{"formula": "CaLi4MgSi2(11-20) slab", "sg": "R3m", "case": "thickness t = 6.7 Å", "xc": "DFT-PBEsol", "surface energy [J/m2]": 0.8}
{"formula": "O4SiSn(100) slab", "sg": "C2", "case": "thickness t = 5.0 Å", "xc": "DFT (r2SCAN)", "remark": "doubtful: it includes the strain energy of another functional's geometry", "surface energy [J/m2]": 1.4}
{"formula": "monoclinic zirconium dioxide(001) slab", "case": "thickness t = 10.6 Å", "xc": "WC", "remark": "doubtful: it includes the strain energy of another functional's geometry", "surface energy [J/m2]": 1.5, "experiment": "ZrO2 (monoclinic, P21/c): mean surface energy 1.9 J/m² (surface enthalpy, derived from calorimetric data)"}
{"formula": "N2NbTa(010) slab", "sg": "Pmc2_1", "case": "thickness t = 5.7 Å", "xc": "DFT-PBE", "surface energy [J/m2]": 1.6}
{"formula": "HfO2", "sg": "P42/nmc", "case": "(100) surface, 9.0 Å film", "xc": "DFT-PBE", "surface energy [J/m2]": 1.4}
{"formula": "HfO6Sr2Ti(100) slab", "sg": "I4/m", "case": "thickness t = 11.3 Å", "xc": "MACE-MPA-0 (machine-learned potential)", "surface energy [J/m2]": 1.0}
{"formula": "Se2Sn3Te(11-20) slab", "sg": "P-3m1", "case": "thickness t = 4.4 Å", "xc": "revTPSS", "remark": "doubtful: it includes the strain energy of another functional's geometry", "surface energy [J/m2]": 0.2}
{"formula": "CdHgSe3Zn(11-20) slab", "sg": "P3m1", "case": "thickness t = 4.3 Å", "xc": "PET-OMat-S (machine-learned potential)", "surface energy [J/m2]": 0.1}
{"formula": "NiPtRu2(010) slab", "sg": "C2/m", "case": "thickness t = 8.1 Å", "xc": "DFT-PBEsol", "remark": "doubtful: it includes the strain energy of another functional's geometry", "surface energy [J/m2]": 2.8}
{"formula": "bismuth tantalate (BiTaO4)", "sg": "I4_1/amd", "case": "(110) surface plane, thickness t = 10.6 Å", "xc": "DFT-PBE", "surface energy [J/m2]": 0.5}
{"formula": "CaF2-type nickel disilicide(110) slab", "case": "thickness t = 3.8 Å", "xc": "revPBE", "remark": "doubtful: it includes the strain energy of another functional's geometry", "surface energy [J/m2]": 1.1}
{"formula": "MnZn", "sg": "Pm-3m", "case": "(110) surface, 10.4 Å film", "xc": "DFT-PBEsol", "surface energy [J/m2]": 1.9}
{"formula": "BaCdFSb(100) slab", "sg": "P4/nmm", "case": "thickness t = 9.3 Å", "xc": "rev-vdW-DF2", "remark": "doubtful: it includes the strain energy of another functional's geometry", "surface energy [J/m2]": 0.6}
{"formula": "C2PbSi(11-20) slab", "sg": "R3m", "case": "thickness t = 5.1 Å", "xc": "PET-OMAD-S (machine-learned potential)", "surface energy [J/m2]": 1.0}
{"formula": "mercuric sulfate (HgSO4)", "sg": "Pmn2_1", "case": "(100) surface plane, thickness t = 13.1 Å", "xc": "DFT (LDA)", "surface energy [J/m2]": 0.5}
{"formula": "matlockite-type ClFSr(100) slab", "sg": "P4/nmm", "case": "thickness t = 10.4 Å", "xc": "MACE-MPA-0 (machine-learned potential)", "surface energy [J/m2]": 0.4}